Calculated properties

At the r2SCAN+rVV10//rev-vdW-DF2 level, the reaction N2H4* → 2 NH2* on Ru(0001) precovered with 1.3 dmpd per nm² (1.59 nm² cell, dmpd: 2,4-dimethylpentadienyl) (remark: the same calculation in rev-vdW-DF2 missed its lab check on clean surfaces' barriers; the clean surface's cell may differ in width) shows a coverage-induced shift of the transition-state energy from its clean-surface value, both relative to the gas phase of 0.31 eV.

According to r2SCAN+rVV10, the reaction Si-C + HBr → Si-Br + H-C of one molecule with one Si-C bond in hydrogenated amorphous silicon carbide (a-SiC:H, 42 at.% H, Si40C44H60 cell) (at one 1.88 Å bond picked for a low transition state, with the attacked Si bonded to 3 C and 1 Si, and the leaving C to 2 H and 2 Si at angles of 111°, 111° and 112° to the bond, at the transition state) (remark: the glass is a bond-switching model) has a magnitude of the imaginary frequency with all other glass atoms fixed of 343 1/cm, a leaving-group distance d(Si–C_lg) at the attacked Si of 2.13 Å, an interatomic distance from the attacked Si center to the Br of the reacting molecule of 3.29 Å, a distance between the Br of the molecule and the transferred H of 1.91 Å and a d(C_leaving–H_transferred) of 1.28 Å.

At the HSE06 hybrid DFT level, the H–Ti complex (H_i–Ti_Mg) in magnesium monoxide (MgO) (charge 0, spin 1/2, about Cs symmetry, nucleus: O with 5 Mg at 2.11 to 2.14 Å and 1 Ti at 2.15 Å, 2.15 Å from the atom with the most spin, mean of 2 alike) shows a ¹⁷O Fermi contact term of 1.39 MHz, a ¹⁷O anisotropic hfi parameter (A∥ − a)/2 of -1.56 MHz, an e²qQ/h for ¹⁷O of -0.62 MHz, an EFG asymmetry parameter η of 0.87 and a Voronoi spin population of the atom of 0.011 electrons.

According to RPBE, diffusion of the Si vacancy along the coincidence interface of tetragonal MoSi2(110) with TiN(001) (matched at 6:12 surface cells, rotated by 1.7°, TiN strained by 2.7% and -3.8%) (remark: the same calculation in r2SCAN missed its lab check; an idealized interface) has a migration barrier in the easiest direction minus the bulk's, plus the segregation energy of -1.20 eV.

At the HSE06 hybrid DFT level, the Li–La complex (Li_i–La_Hf) in baddeleyite-type hafnium(IV) oxide (charge +2, spin 1, about C1 symmetry, nucleus: Hf with 7 O at 2.01 to 2.38 Å and 1 Li at 2.78 Å, 3.96 Å from the atom with the most spin) (remark: the isotropic part lacks core polarization) shows an isotropic hyperfine coupling constant of ¹⁷⁷Hf of -13.1 MHz and a ¹⁷⁷Hf anisotropic hyperfine parameter b (A∥ = a + 2b) of 0.52 MHz.

At the PBEsol on HSE06 geometries level, the Zr–Y complex (Zr_Al–Y_Al) in sapphire (aluminum(III) oxide) (charge 0, spin 1/2, about C3 symmetry, nucleus: Zr with 6 O at 2.05 to 2.16 Å, part of the defect and with the most spin) shows a Voronoi spin population of the atom of 0.540 electrons.

At the r2SCAN meta-GGA level, a Si dangling bond (backed by three Si) with added CH3 near the interface of SiO2 on Si0.75Ge0.25(001) strained to Si (0.8 Å into the Si0.75Ge0.25 from interface 2) (remark: one site in one model; the site was built around H, so may be tight; a lower structure may be missing; its depth differs with its charge; not checked against measurements) shows a passivation reaction energy (negative if exothermic) exchanging atoms with graphite and H2 molecules (Fermi level at mid-gap of Si0.75Ge0.25) of -1.24 eV and a passivation energy ΔE_pass with CH4 as precursor and 1/2 H2 as by-product (negative = exothermic), EF at midgap of Si0.75Ge0.25 of 0.00 eV.

At the LAK on r2SCAN geometries level, a Zn atom (bonded to 4 O; 3.08 Å from the defect) at interstitial H (charge -1; as H on metal; nearest metals Zn at 1.6 Å, In at 2.0 Å, Zn at 2.4 Å, Zn at 2.7 Å and Zn at 3.1 Å) in indium zinc oxide (amorphous, 1 In per 1 Zn) (remark: such values missed their lab check; a learned potential made the glass; usually not the lowest form at this charge; includes a lasting rearrangement of the glass) shows a zinc-67 quadrupolar coupling C_Q of 32.5 MHz.

According to r2SCAN meta-GGA, an In atom (bonded to 5 O; 2.69 Å from the defect) at interstitial H (charge -1; as a hydroxyl; nearest metals In at 2.6 Å, In at 2.6 Å, In at 2.7 Å, Zn at 2.9 Å and In at 2.9 Å) in amorphous In-Zn oxide (In:Zn = 5:1) (remark: such values missed their lab check, which had only other elements; a learned potential made the glass; it may ionize in a larger cell; metals trap two of the electrons, and in HSE06 such forms are almost never as stable as charge +1; includes a lasting rearrangement of the glass) has a ¹¹⁵In quadrupolar coupling constant C_Q of 117 MHz and an EFG asymmetry parameter η of 0.60.

According to HSE06 on r2SCAN geometries, an In atom (bonded to 5 O; to 6 O without the defect; 2.45 Å from the defect) at an O vacancy holding two H (charge +2; as one H on metal and a hydroxyl; the missing O was bonded to 4 In; nearest metals In at 1.9 Å, In at 2.0 Å, In at 2.4 Å, In at 2.6 Å and In at 3.3 Å) in indium zinc oxide (amorphous, 2 In per 1 Zn) (remark: such values missed their lab check, which had only other elements; a learned potential made the glass; includes a lasting rearrangement of the glass) has a ¹¹⁵In quadrupolar coupling constant C_Q of 282 MHz.

According to TASK on r2SCAN+rVV10 geometries, a short-circuited RuAl(110)/Hf0.5Zr0.5O2(001)/RuAl(110) capacitor with a ferroelectric Pca2_1 film (8 cation planes thick, ordered alloy, CsCl-type RuAl strained to fit the film, abrupt single-domain model, polarization counted from cubic fluorite, with 1/2 O added and 1/2 H added for each outermost cation at its top interface, polarized toward the top interface) (remark: the same calculation in HSE06 missed its lab check) has an electron SBH at the interface on the tail side of the polarization vector of 1.96 eV, an electron Schottky barrier height with polarization pointing toward the interface of 2.16 eV, a p-type Schottky barrier with polarisation pointing away from the interface of 3.37 eV and a hole barrier height for polarization directed toward the interface of 3.18 eV.

According to r2SCAN+rVV10, a C atom (bonded to O and Mo, and to Pd of the surface; one of 2 alike) of intact adsorbed Mo(CO)6 on clean Pd(111) surface (coverage 0.95 per nm²) (remark: at best metastable, as a reacted form is lower) has a r(C-O) of 1.17 Å, a r(C-Mo) of 2.26 Å, an interatomic distance of the C-Pd bond (adsorbate to substrate) of 1.96 Å and a height above the topmost non-hydrogen atom of the adsorbate-free surface of 2.1 Å.

At the r2SCAN meta-GGA level, dissolved Cd in niobium subnitride (Nb2N) [P-31m, No. 162] (rich limits set by the pure elements or spontaneous vacancies, ignoring other compounds) (remark: this method missed its lab check) shows a Nb-rich equilibrium activation enthalpy of diffusion via V_Nb, with its most stable site as the zero of energy of 5.99 eV and an equilibrium activation energy Q for diffusion via Nb vacancies in the N-rich limit, measured from its lowest-energy site of 4.41 eV.

According to r2SCAN meta-GGA, He trapped at a vacancy of Co in CoSi [P213] (He next to 7 Si and 6 Co) has a nearest He–Si separation of 2.29 Å, a nearest He–Co separation of 2.63 Å and a d(He–V_Co) with the vacancy at the nearest ideal Co site of 0.06 Å.

According to G0W0@ωB97X-D3(BJ)//ωB97X-D3(BJ), gaseous Ru(PhEt)(chd) (name: (1,3-cyclohexadiene)(ethylbenzene)ruthenium) (remark: not checked against measurements) has a binding energy of occupied level 1, counted from the highest, with levels of like energy grouped of 6.8 eV, a binding energy of occupied level 2, counted from the highest, with levels of like energy grouped of 7.0 eV, a binding energy of occupied level 3, counted from the highest, with levels of like energy grouped of 7.6 eV, a binding energy of occupied level 4, counted from the highest, with levels of like energy grouped of 7.7 eV, a binding energy of occupied level 5, counted from the highest, with levels of like energy grouped of 8.2 eV and a binding energy of occupied level 6, counted from the highest, with levels of like energy grouped of 10.2 eV.

At the DD-PBE0 on HSE06 geometries level, the O–Al complex (O_N–Al_B) in h-boron nitride [P6_3/mmc, No. 194] (at the measured lattice, charge 0, spin 1/2, about Cs symmetry, nucleus: Al with 3 N at 1.78 to 2.26 Å and 1 O at 1.88 Å, part of the defect, 2.34 Å from the atom with the most spin) shows a ²⁷Al quadrupolar coupling constant of 18.4 MHz and a Voronoi spin population of the atom of 0.265 electrons.